Computed values

lanthanum vanadium oxide LaV<sub>3</sub>O<sub>6</sub> (P2<sub>1</sub>/c) / hybrid DFT (HSE06) / volumetric mass density: 5.61 g/cm^3
Li6MgF8 (Fm-3m), (110) surface / DFT (r2SCAN) / E<sub>surf</sub>: 0.75 J/m2
neodymium cobalt silicide NdCoSi (I4<sub>1</sub>md) / DFT (r2SCAN) / energy of the lowest non-altermagnetic order relative to the lowest altermagnetic order: 0.0 meV per magnetic atom
Ni<sub>4</sub>GeAs (Pnma), (012) surface plane, nonmagnetic calculation / DFT (r2SCAN) / E<sub>surf</sub>: 1.26 J/m2
Cr<sub>3</sub>Fe<sub>3</sub>BP<sub>2</sub> (P-62m) / DFT (r2SCAN) / net magnetic moment μ: 0.00 μB per atom
Ca3Si4 (P63/m) / DFT (r2SCAN) / volumetric mass density: 2.47 g/cm^3 / formation energy with respect to competing phases: -1 meV per atom / cohesive energy of the solid: 4.09 eV/atom
BiMnO3 (C2/c) / r²SCAN+U / volumetric mass density: 8.41 g/cm^3 / formation energy with respect to competing phases: 21 meV per atom [lab value: BiMnO3 (perovskite): density 8.43 g/cm³ (from unit-cell volume)]
magnesium nickel antimonide Mg<sub>3</sub>NiSb (R3m) / PET-OMat, harmonic, on a structure that the potential relaxed and DFT didn't / minimum optical mode frequency at Γ from a machine-learning force field (MLFF, imaginary modes negative): 7 1/cm / highest zone-centre mode wavenumber from an ML force field neglecting LO/TO splitting: 402 1/cm / minimum phonon frequency over cell-doubling q-points with a machine-learned interatomic potential (negative values denote imaginary frequencies): -73 1/cm / most negative phonon frequency (MLIP, 0 if no imaginary modes): -73 1/cm / upper limit of the phonon spectrum predicted by an ML potential: 402 1/cm